Simulation summary

Q: What does LDA give for the point defect N(i) (q = 0) in tetragonal Zr2Zn (I4/mmm) (calculated in a cell of 27 atoms)?
A: The largest shift of a host atom is 0.113 Å.